DFT results

With HSE06, we obtain for a N vacancy in ordered Sc0.25Al0.75N [Cm] (2a (0.3, 0, 0.29)) (remark: further charges may be stable) a (-1/0) acceptor level above the valence band of 4.30 eV, a (-1/0) acceptor level below the conduction band of 0.73 eV, a (-2/-1) double acceptor level above the valence band of 5.00 eV and a (-2/-1) double acceptor level below the conduction band of 0.03 eV. With CCSD(T) embedded in RPA+, we obtain for vacancy-assisted diffusion of substitutional O on F sites in fluorite-type calcium difluoride (neutral charge state) (remark: this method missed its lab check) a ΔE_m for three-dimensional migration of 1.03 eV. Calculations on a Te vacancy in AgAlSeTe [I2_12_12_1] (in the growth regime where the defect forms most readily) with r2SCAN+rVV10 with HSE06 band edges (remark: further charges may be stable) yield a defect formation energy at mid-gap of 2.31 eV. With r2SCAN+rVV10, we obtain for the (101) facet of Ga4Sb2SeSn [I-42m] (terminated by Ga over Se, from the bulk band edges) an ionization potential of 4.51 eV. With r2SCAN, we obtain for a random alloy of Ru0.5Ir0.5O2 [P42/mnm] a mean magnitude of m_s(Ir) inside atomic spheres of 0.13 Bohr magnetons and a mean magnitude of m_s(Ru) inside atomic spheres of 0.54 Bohr magnetons. With r2SCAN, we obtain for the (10-10) facet of 4H-aluminium nitride (terminated by AlN over Al2N2) a filled surface-state level above E_v of 1.21 eV, an unoccupied surface-state depth (E_c − E_ss) of 1.82 eV and a directionally averaged tensile surface stress of -0.8 N/m. With r2SCAN+rVV10, we obtain for the (110) facet of AgGaSTe [I2_12_12_1] (terminated by S over AgGa, from the bulk band edges) an electron affinity (EA) of 4.61 eV. Calculations on the Ta–Sc complex (Ta_Hf–Sc_Hf) in ferroelectric orthorhombic hafnium(IV) oxide with r2SCAN (remark: some electrons of Sc_Hf–Ta_Hf(-8) may be the host's own; Sc_Hf–Ta_Hf(-8) may not be converged) yield a metastable (-8/-7) transition level above the valence band of 5.04 eV.